| Compound | Symmetry | Case | Method | Remark | Surface formation energy [J m-2] |
|---|---|---|---|---|---|
| LaScNiS3 | P21/m | (010) surface, 9.3 Å film | DFT (r2SCAN) | - | 1.01 |
| alpha-CsReO₄ (001) surface | - | 14.7-Å-thick slab | WC | doubtful: it includes the strain energy of another functional's geometry | 0.11 |
| Hf₃Al₂ (100) surface | P4₂/mnm | 7.5-Å-thick slab | r2SCAN+SOC | doubtful: it includes the strain energy of another functional's geometry | 2.16 |
| Cs₂Li₃I₅ (010) surface | C2/m | 4.7-Å-thick slab | DFT (r2SCAN) | - | 0.12 |
| CuAlGe (110) surface | F4̄3m | 4.1-Å-thick slab | TM | doubtful: it includes the strain energy of another functional's geometry | 1.23 |
| IrNi₃B₂ (001) surface | C2/m | 12.0-Å-thick slab | SevenNet-l3i5 (machine-learned potential) | - | 2.15 |
| Ag₂TlAsS₄ (100) surface | I222 | 10.0-Å-thick slab | hybrid DFT (HSE06) | doubtful | 0.14 |
| HoMn₂Si₂ (100) surface | I4/mmm | 3.8-Å-thick slab | DFT (r2SCAN) | doubtful: the cell isn't fully relaxed | 1.83 |
| Pd₂AgSb (110) surface | Fm3̄m | 11.4-Å-thick slab | mBEEF | doubtful: it includes the strain energy of another functional's geometry | 0.73 |
| HfSn₂SiO₈ (001) surface | Immm | 10.0-Å-thick slab | DFT (r2SCAN) | - | 1.23 |
| InTeS (110) surface | P2₁/c | 8.4-Å-thick slab | DFT (r2SCAN) | - | 0.31 |
| Y₃Sn₇ (010) surface | Cmmm | 13.1-Å-thick slab | DFT (LDA) | doubtful: it includes the strain energy of another functional's geometry | 1.25 |